## W3ReS2Se6 in Pm, substitutional vanadium impurity at the W site (site 2 of 3), 1 in 6
DFT (LDA) results
density of electronic states g(E) within roughly 0.4 eV on either side of the Fermi level: 0.286 states/eV per atom

## Li2TlCl3 in Immm, (010) surface, 12.8 Å film
HISS results
ionization potential (IP): 7.45 eV

## indium gallium aluminum antimonide In$_2$Ga$_2$AlSb$_5$ in #119, (100) surface, 8.9 Å thick layer
WC results
remark: doubtful: it includes the strain energy of another functional's geometry
surface energy γ: 0.51 J/m2

## intermetallic Y$_5$ScCu$_4$(110) in #123, 4.8 Å thick layer
DFT-PBEsol results
density of electronic states g(E) within roughly 0.2 eV on either side of the Fermi level: 1.202 states/eV per atom

## Ga$_2$Al$_3$As$_4$Sb(010) in #44, 8.2 Å thick layer
DFT-PBEsol results
surface energy γ: 0.71 J/m2

## In$_7$P$_6$As in #44, germanium substitutional on indium (site 3 of 4), 1/14 substitution
DFT-HSE06 results
calculated largest energy gap near the Fermi level: 0.894 eV
calculated energy of the lowest unoccupied state relative to the highest occupied state: 0.000 eV

## tantalum tungsten molybdenum silicide TaW$_2$Mo$_2$Si$_{10}$ in #139, tin substitutional on silicon (next to 5 Si, 1 Ta and 4 W), x_Sn = 5%
DFT-PBEsol results
density of electronic states g(E) within roughly 0.4 eV on either side of the Fermi level: 0.188 states/eV per atom

## MoReS$_3$Se in #8
r²SCAN+D3(BJ) results
lattice parameter along the a axis: 25.51 Å
b: 3.173 Å
cell length c: 5.557 Å

## Cd2SnO4 in Pbam, neutral Ti interstitial, 28-atom cell, from the pure elements
DFT-r2SCAN results
ΔE$_f$: 1.84 eV

## potassium tantalum lead oxide K$_3$Ta$_2$PbO$_9$ in #164
DFT (LDA) results
density of electronic states g(E) within roughly 0.4 eV on either side of the Fermi level: 0.442 states/eV per atom

## gold aluminum sulfide AuAlS$_2$ in #13, (110) surface, 6.3 Å thick layer
HISS results
calculated lowest direct band-gap energy E$_{dir}$: 4.076 eV

## Cd$_3$HgSSe$_3$ in #38
DFT-HSE06 results
electron effective mass: 0.09 m0